Computed values

compound  space group  case  theory  result
Ba₃PbS  Pnma  -  DFT (PBE)  formation enthalpy -1.2 eV per atom
rock-salt yttrium bismuthide  -  -  derived from the RPA on formation and cohesion (on PBEsol's orbitals)  RPA-calculated compound formation energy ΔEf per Bi -2.16 eV
CaLu₄ON₄  P4/nmm  -  r2SCAN meta-GGA  shear elastic modulus 135.2 GPa; E 320 GPa
Rh₂TaSbO₈  Cmm2  -  r2SCAN meta-GGA  magnetic moment 0.0 Bohr magnetons per atom
TlScS2  R3m  -  HSE06 hybrid DFT  computed minimum direct energy gap 2.81 eV; density ρ 5.57 g/cm^3; energy relative to competing phases 13 meV per atom
V₂Br₅Cl  Fdd2  -  r2SCAN+U+rVV10  density ρ 4.14 g/cm^3; energy relative to competing phases 4 meV per atom
Y₅Hf₂C₂N₅  R3̄m  NSP calculation  r2SCAN meta-GGA  density ρ 7.55 g/cm^3; atomisation energy per atom 6.80 eV per atom; DOS at the Fermi level 0.06 per eV per atom
H30Si14C6O25  P1  -  r2SCAN+rVV10  low-frequency dielectric constant 3
Ca₂AuH₃  P3̄m1  -  r2SCAN meta-GGA  magnetic moment 0.0 Bohr magnetons per atom
SrRh₂Cu₃  P6/mmm  -  r2SCAN meta-GGA  max. atomic moment 0.47 Bohr magnetons; magnetic polarization J 0.12 T; absolute value of the spin polarization at EF 29 %; lowest energy among non-FM spin configurations, referenced to FM 12 meV per magnetic atom
Gd₆PdGa₃  Immm  -  r2SCAN meta-GGA  density ρ 8.13 g/cm^3; energy relative to competing phases 40 meV per atom; atomisation energy per atom 4.25 eV per atom; DOS at the Fermi level 0.79 per eV per atom
Ca₂YCu₃Ge₃  P6̄2m  -  DFT (PBE)  density ρ 5.40 g/cm^3; energy relative to competing phases 33 meV per atom; atomisation energy per atom 3.83 eV per atom; DOS at the Fermi level 0.45 per eV per atom
Mn₃Co₅NiGe₃  Imm2  -  r2SCAN meta-GGA  average volume per atom 12 A^3/atom
Ca3CrN3H  P63/m  -  DFT (PBE)  formation enthalpy -0.9 eV per atom
LiY2CuGe2  P21/m  -  r2SCAN meta-GGA  shear elastic modulus 50 GPa; E 123 GPa
Mn₂VO₄  C2/m  -  r2SCAN meta-GGA  max. atomic moment 3.88 Bohr magnetons; magnetic polarization J 0.46 T; lowest energy among non-FM spin configurations, referenced to FM -32.9 meV per magnetic atom
LiMn6Ge4Sb2  P6/mmm  -  r2SCAN meta-GGA  density ρ 6.78 g/cm^3; atomisation energy per atom 3.27 eV per atom; DOS at the Fermi level 0.483 per eV per atom
BaMg(SO₄)₂  P3̄  -  GW (G0W0 from r2SCAN)  computed bandgap 9.7 eV
EuWO4  I41/a  -  r2SCAN meta-GGA  max. atomic moment 6.66 Bohr magnetons; magnetic polarization J 0.96 T; lowest energy among non-FM spin configurations, referenced to FM 5 meV per magnetic atom
Li₈Tc₆O₂₅  P1  start: r²SCAN  G0W0 from r2SCAN  smallest direct quasiparticle gap from G0W0 on top of r2SCAN 3.90 eV; difference between the direct and fundamental band gaps (G0W0 from r2SCAN) 0.00 eV
UAu₂Bi₂  P3̄m1  -  r2SCAN meta-GGA  average volume per atom 28 A^3/atom
LaAcCu2Te4  C2/m  -  HSEsol  magnetic moment 0.0 Bohr magnetons per atom
Mg₄Hg₂CdF₁₂  P3̄1m  -  HSE06 hybrid DFT  computed minimum direct energy gap 4.69 eV
TlOBr  Pmmn  -  vdW-DF3-opt2  average volume per atom 23 A^3/atom